DFT results

O at an interstitial site near the interface between (001)-oriented silicon and its SiO2 overlayer in model 3, 0.1 Å into the Si from interface 1, bonded to 2 Si at charge 0, bonded to 2 Si at charge -2 | HSE06 (remark: one site in one model; its rebonding leaves an atom further out short of a bond; this method missed its lab check) | isotropic Si-29 hyperfine coupling constant of the atom with the largest spin density, charge state -1 -318.1 MHz